First-principles data

Compound; Symmetry; Case; lab value; Theory; Remark; Result
Heusler MnRu₂Si; -; under biaxial strain of +3% in the (001) plane; -; DFT-PBEsol; -; "DOS within ~0.2 eV of EF 0.581 states/eV per atom; mean magnitude of the group velocity on the Fermi surface 2.949 10⁵ m/s; spin polarization ratio near the Fermi energy 94.05 %; largest local magnetic moment (spin contribution) 2.884 μB; strain energy per atom 29.29 meV/atom; average in-plane stress (tensile positive) 12.37 GPa"
Pd₂GeSi; P2₁, monoclinic; under biaxial strain of -2.4% in the (001) plane; -; DFT (LDA); -; DOS within ~0.2 eV of EF 0.295 states/eV per atom
B2 MnPd; Pm-3m; -; MnPd (P4/mmm): ordered moment 4.4 μB (for Mn, neutron diffraction); DFT-PBEsol; not the ground state; "DOS within ~0.2 eV of EF 0.573 states/eV per atom; mean magnitude of the group velocity on the Fermi surface 5.832 10⁵ m/s; spin polarization ratio near the Fermi energy -42.73 %; largest local magnetic moment (spin contribution) 3.891 μB"
HfWMo2N4; C2/m; +1% biaxial strain in the (001) plane; -; DFT-PBE; -; "DOS within ~0.2 eV of EF 0.372 states/eV per atom; strain energy per atom 4.431 meV/atom; average in-plane stress (tensile positive) 6.856 GPa"